## EtSH adsorbed on bare Ni(111), coverage 1.20 per nm², intact
rev-vdW-DF2 results
remark: at best metastable, as a reacted form is lower in r2SCAN+rVV10
closest bonding distance of adsorbate S to surface Ni: 2.15 angstrom